| compound | symmetry | theory | hole eff. mass (5° from a) [m₀] | effective mass of holes in the b direction [m₀] | hole effective mass mh* at 5° from the (001) normal [m₀] |
|---|---|---|---|---|---|
| K2AcSbTe4 | P2/m, no. 10 | r2SCAN+rVV10 | 0.47 | 1.6 | 3.1 |